First-principles data

Q: What does GGA-PBEsol give for ordered AuAl1.25Ga0.75 (P-43m, cubic)?
A: The density of states N(E) averaged over approximately E_F ± 0.4 eV is 0.309 states/eV per atom and the AuGa2–AuAl2 mixing energy (Fm-3m endmembers as reference) is 3.475 meV per atom.

Task: estimate the GGA-PBEsol result for covellite CuS (P63/mmc).
Answer: density of states N(E) averaged over approximately E_F ± 0.4 eV 0.307 states/eV per atom

Task: estimate the r2SCAN+D3(BJ) result for substitutional In on the Ge site (site 1 of 2) in cadmium germanium arsenide (Amm2, orthorhombic) (with 25% indium) (remark: doubtful: the average over energy may be far from the value at the Fermi level itself, and can even change the other way).
Answer: density of states N(E) averaged over approximately E_F ± 0.4 eV 0.227 states/eV per atom

Q: What does GGA-PBEsol give for a neutral vacancy on the Ge sublattice (next to 3 Fe and 6 Sc) in ScFeGe (P31m, trigonal) (cell size N_atoms = 27)?
A: The density of states N(E) averaged over approximately E_F ± 0.4 eV is 0.988 states/eV per atom, the spin polarization near the Fermi level is -42.21 %, the total spin magnetic moment of the cell is 16.01 μB and the maximum local spin moment is 2.267 μB.